monoclinic Sr₂Rh₂As₂N [C2/m, no. 12] by r2SCAN → colour CIELAB (L*) 73, colour CIELAB (a*) 1, colour CIELAB (b*) 4, colour CIELAB (C*) 5
orthorhombic SrZnIn₂ [Cmcm, no. 63] by r2SCAN → colour CIELAB (L*) 79, colour CIELAB (a*) -1, colour CIELAB (b*) 1, colour CIELAB (C*) 2
rhombohedral La₂CuZnO₆ [R3̄, no. 148] by r2SCAN → colour CIELAB (L*) 65, colour CIELAB (a*) -2, colour CIELAB (b*) 21, colour CIELAB (C*) 21
orthorhombic Sc₂ZnGa₃ [Fmmm, no. 69] by r2SCAN → colour CIELAB (L*) 77, colour CIELAB (a*) 2, colour CIELAB (b*) 1, colour CIELAB (C*) 2
tetragonal ordered Hf₀.₅Ti₀.₅Pd₇ [P4/mmm, no. 123] by r2SCAN → colour CIELAB (L*) 83, colour CIELAB (a*) -1, colour CIELAB (b*) 3, colour CIELAB (C*) 3
monoclinic Sr₃Pd₂Zn₄ [C2/m, no. 12] by r2SCAN → colour CIELAB (L*) 83, colour CIELAB (a*) -3, colour CIELAB (b*) 6, colour CIELAB (C*) 6
Pt2Ga [Pnma] by r2SCAN → colour CIELAB (L*) 81, colour CIELAB (a*) 1, colour CIELAB (b*) 6, colour CIELAB (C*) 7
monoclinic Sc₄Ni₂In₅ [P2/m, no. 10] by r2SCAN → colour CIELAB (L*) 77, colour CIELAB (a*) 2, colour CIELAB (b*) 3, colour CIELAB (C*) 4
rhombohedral SrCuGaAl [R3m, no. 160] by r2SCAN → colour CIELAB (L*) 72, colour CIELAB (a*) 2, colour CIELAB (b*) -4, colour CIELAB (C*) 5
orthorhombic Y₄Pt₃Zn [Imm2, no. 44] by r2SCAN → colour CIELAB (L*) 75, colour CIELAB (a*) 9, colour CIELAB (b*) 4, colour CIELAB (C*) 10
hexagonal Zr₆CuSn₂ [P6̄2m, no. 189] by r2SCAN → colour CIELAB (L*) 77, colour CIELAB (a*) -2, colour CIELAB (b*) 10, colour CIELAB (C*) 10
orthorhombic SrRhSb [Pnma, no. 62] by r2SCAN → colour CIELAB (L*) 63, colour CIELAB (a*) 6, colour CIELAB (b*) 1, colour CIELAB (C*) 6
tetragonal TiNi₂Ga₅ [I4/mmm, no. 139] by r2SCAN → colour CIELAB (L*) 80, colour CIELAB (a*) -2, colour CIELAB (b*) 0.00, colour CIELAB (C*) 2
cubic Sr₄Sb₃ [I4̄3d, no. 220] by r2SCAN+rVV10 → colour CIELAB (L*) 62, colour CIELAB (a*) -7, colour CIELAB (b*) -11, colour CIELAB (C*) 13
tetragonal La₂Cu₄AlSi₃ [P4̄m2, no. 115] by r2SCAN → colour CIELAB (L*) 75, colour CIELAB (a*) -2, colour CIELAB (b*) 1, colour CIELAB (C*) 2
monoclinic Ti₄NSe₅ [C2/m, no. 12] by r2SCAN → colour CIELAB (L*) 71, colour CIELAB (a*) 3, colour CIELAB (b*) 14, colour CIELAB (C*) 14
monoclinic La₃Rh₂In₃ [C2/m, no. 12] by r2SCAN → colour CIELAB (L*) 78, colour CIELAB (a*) 0.00, colour CIELAB (b*) 8, colour CIELAB (C*) 8
tetragonal NbV₂Fe₃ [P4/mmm, no. 123] by r2SCAN → colour CIELAB (L*) 76, colour CIELAB (a*) 3, colour CIELAB (b*) -1, colour CIELAB (C*) 4
monoclinic SrAg₃Bi₂ [C2/m, no. 12] by r2SCAN+rVV10 → colour CIELAB (L*) 78, colour CIELAB (a*) -1, colour CIELAB (b*) -1, colour CIELAB (C*) 2
Sc2RuGa3 [P63/mmc] by r2SCAN → colour CIELAB (L*) 78, colour CIELAB (a*) -1, colour CIELAB (b*) 4, colour CIELAB (C*) 4
orthorhombic YRuCu [Imma, no. 74] by r2SCAN → colour CIELAB (L*) 82, colour CIELAB (a*) -2, colour CIELAB (b*) 5, colour CIELAB (C*) 6
La2Al3Si [Pmm2] by r2SCAN → colour CIELAB (L*) 74, colour CIELAB (a*) 4, colour CIELAB (b*) 2, colour CIELAB (C*) 4
tetragonal Bi₂Te [I4₁/amd, no. 141] by r2SCAN+rVV10 → colour CIELAB (L*) 82, colour CIELAB (a*) 1, colour CIELAB (b*) 1, colour CIELAB (C*) 2
rhombohedral Nb₂V₃Mo [R3̄m, no. 166] by r2SCAN → colour CIELAB (L*) 83, colour CIELAB (a*) 0.00, colour CIELAB (b*) -1, colour CIELAB (C*) 1
monoclinic Sr₂Zn₂Ga₃ [C2/m, no. 12] by r2SCAN → colour CIELAB (L*) 77, colour CIELAB (a*) 2, colour CIELAB (b*) 2, colour CIELAB (C*) 3
cubic ScRhPtAl [F4̄3m, no. 216] by r2SCAN → colour CIELAB (L*) 68, colour CIELAB (a*) 13, colour CIELAB (b*) 3, colour CIELAB (C*) 13
rhombohedral PaHCl [R3̄m, no. 166] by r2SCAN+rVV10 → colour CIELAB (L*) 65, colour CIELAB (a*) 9, colour CIELAB (b*) 3, colour CIELAB (C*) 10
orthorhombic La₃Mg₂Ga [Cmmm, no. 65] by r2SCAN → colour CIELAB (L*) 82, colour CIELAB (a*) -2, colour CIELAB (b*) 2, colour CIELAB (C*) 3
monoclinic Sc₂MgHfAs₄ [P2/m, no. 10] by r2SCAN → colour CIELAB (L*) 73, colour CIELAB (a*) -2, colour CIELAB (b*) 6, colour CIELAB (C*) 6
Ca2Pt6SiB [R-3m] by r2SCAN → colour CIELAB (L*) 79, colour CIELAB (a*) -1, colour CIELAB (b*) 2, colour CIELAB (C*) 2
tetragonal TiPt₅Si [P4/mmm, no. 123] by r2SCAN → colour CIELAB (L*) 81, colour CIELAB (a*) 2, colour CIELAB (b*) -5, colour CIELAB (C*) 6
hexagonal YPd₃Cu₂ [P6/mmm, no. 191] by r2SCAN → colour CIELAB (L*) 83, colour CIELAB (a*) 0.00, colour CIELAB (b*) 1, colour CIELAB (C*) 1